{"formula": "orthorhombic Sn₂Ta(010) surface", "sg": "Fddd, #70", "case": "t_film = 7.3 Å", "xc": "r2SCAN+SOC", "density of electronic states g(E) within roughly 0.2 eV on either side of the Fermi level [states/eV per atom]": 0.546}
{"formula": "CsCl-type RuTi", "case": "Sn_Ti center, substituted fraction x = 1/16", "xc": "r2SCAN+rVV10", "remark": "doubtful: it includes the strain energy of another functional's geometry", "substitution energy E_sub [eV]": 0.9}